{"formula": "TiW₂Si₂C₅", "sg": "R3m", "xc": "MS-PBEl", "mean density of states in a window of roughly ±0.4 eV centred on E_F [states/eV per atom]": 0.375}
{"formula": "Hf₈C₄N", "sg": "R3̄m", "case": "Bi atom occupying a Hf lattice site (Bi(Hf)) (3-fold site), 1 in 16", "xc": "HSE06", "mean density of states in a window of roughly ±0.4 eV centred on E_F [states/eV per atom]": 0.315}
{"formula": "GaB₃N₂P₂", "sg": "Cm", "case": "Si atom occupying a Ga lattice site (Si(Ga)) (3-fold site), 1 in 4", "xc": "r2SCAN", "mean density of states in a window of roughly ±0.4 eV centred on E_F [states/eV per atom]": 0.132}
{"formula": "Sn₂Ge₂SSe₇", "sg": "P3m1", "case": "neutral Ge-on-Se antisite defect (Ge(Se)) (site 1 of 7), 36-atom cell", "xc": "rev-vdW-DF2", "remark": "doubtful: a label or description may not fit the structure that was computed", "mean density of states in a window of roughly ±0.4 eV centred on E_F [states/eV per atom]": 0.285}
{"formula": "Al₅Co₂", "sg": "P6₃/mmc", "xc": "vdW-DF-C09", "mean density of states in a window of roughly ±0.4 eV centred on E_F [states/eV per atom]": 0.280}
{"formula": "fluorite-type In₂Pt", "case": "Co atom occupying an In lattice site (Co(In)), 1 in 16", "xc": "r2SCAN", "remark": "doubtful", "mean density of states in a window of roughly ±0.4 eV centred on E_F [states/eV per atom]": 0.395, "spin polarisation of the electronic states near the Fermi level [%]": -3.60, "total magnetic moment per cell [Bohr magnetons]": 2.223}
{"formula": "Al₅InBa₅", "sg": "P6̄m2", "case": "neutral H interstitial (Hᵢ), 33-atom cell", "xc": "mBEEF", "mean density of states in a window of roughly ±0.4 eV centred on E_F [states/eV per atom]": 0.555}
{"formula": "Y6As5Bi", "sg": "C2/m", "xc": "r2SCAN+SOC", "mean density of states in a window of roughly ±0.4 eV centred on E_F [states/eV per atom]": 0.114}
{"formula": "GaMoTa₂", "sg": "P4/mmm", "case": "Al atom occupying a Ga lattice site (Al(Ga)), 1 in 8", "xc": "BEEF-vdW", "mean density of states in a window of roughly ±0.4 eV centred on E_F [states/eV per atom]": 0.601}
{"formula": "Y3IrRhPtZn3", "sg": "P3", "case": "Pd substituting for Rh, 1 in 6", "xc": "r2SCAN+rVV10", "mean density of states in a window of roughly ±0.4 eV centred on E_F [states/eV per atom]": 0.528}
{"formula": "Zr₂TiHfO₂", "sg": "Pm", "xc": "PBEsol", "mean density of states in a window of roughly ±0.4 eV centred on E_F [states/eV per atom]": 0.407, "VRH shear modulus G [GPa]": 94.77, "Hill-averaged Young's modulus [GPa]": 241.8, "HfZrO–TiZrO mixing energy (P3m1 endmembers as reference) [meV atom⁻¹]": 7.934, "Voigt-Reuss-Hill Poisson ratio ν_VRH": 0.276, "polycrystalline longitudinal sound velocity [km/s]": 6.056}
{"formula": "W₃TaSSe₇", "sg": "Cm", "case": "Te atom occupying a Se lattice site (Te(Se)) (site 4 of 7), 7.14% Te", "xc": "r2SCAN+D3(BJ)", "remark": "doubtful: the cells may differ in a second way, such as a distortion that only some of them made, so their differences needn't come from the stated change", "mean density of states in a window of roughly ±0.4 eV centred on E_F [states/eV per atom]": 0.209}
{"formula": "Cr₃V", "sg": "P4/mmm", "case": "Mn atom occupying a vanadium lattice site (Mn(V)), 1 in 8", "xc": "HSEsol", "mean density of states in a window of roughly ±0.4 eV centred on E_F [states/eV per atom]": 0.408}
{"formula": "In₃Zr₅", "sg": "P6₃/mcm", "case": "neutral O interstitial (Oᵢ), 32-atom cell", "xc": "HISS", "mean density of states in a window of roughly ±0.4 eV centred on E_F [states/eV per atom]": 0.672}
{"formula": "delta-Pd2Al3", "sg": "P-3m1", "case": "W substituting for Al (6-fold site), 5.56% W", "xc": "r2SCAN+SOC", "mean density of states in a window of roughly ±0.4 eV centred on E_F [states/eV per atom]": 0.342}
{"formula": "Sr₂GeAsSb", "sg": "P1̄", "case": "Au atom occupying a Ge lattice site (Au(Ge)), 1 in 6", "xc": "HSE06", "mean density of states in a window of roughly ±0.4 eV centred on E_F [states/eV per atom]": 0.139}